r2SCAN run on 4H-SiC [P63mc], interstitial H, 4H polytype, charge +1, Cs symmetry, local vibrational mode: the 3rd highest of 3, mostly of atoms other than the defect's H, in a phonon gap (remark: its lab check passed, but had no case like this) finished: ¹²C→¹³C isotope shift of the harmonic frequency for one C atom 1.11 Å from the defect's H = -16.8 cm-1
r2SCAN run on diamond cubic Si [Fd-3m], Bi on Si's site next to interstitial C, charge +1, Cs symmetry, local vibrational mode: the 2nd highest of 3, mainly a stretch of Si-C finished: change in harmonic wavenumber when the defect's carbon-12 atom is replaced by carbon-13 = -27.8 cm-1, ²⁸Si→³⁰Si isotope shift of the harmonic frequency for one Si atom 1.74 Å from the defect's C = -7.3 cm-1
r2SCAN run on hexagonal GaN, Sc at the Ga position neighboring a H interstitial, charge +1, Cs symmetry, local vibrational mode: the 4th highest of 5, mostly of atoms other than the defect's H, in a phonon gap (remark: its lab check passed, but had no case like this) finished: Δω_harm (H→D at the defect) = -10.8 cm-1, H/D wavenumber ratio in the harmonic approximation on deuteration of the defect = 1.022, harmonic ¹⁴N → ¹⁵N isotope shift for an N atom 1.02 Å from the defect H atom = -10.9 cm-1
r2SCAN run on monoclinic HfO2 [P21/c], Ba on Hf's site next to interstitial H, charge -3, C1 symmetry, local vibrational mode: the highest of 3 (remark: may depend on the cell's size and k-points) finished: Δω_harm (H→D at the defect) = -374.6 cm-1, H/D wavenumber ratio in the harmonic approximation on deuteration of the defect = 1.390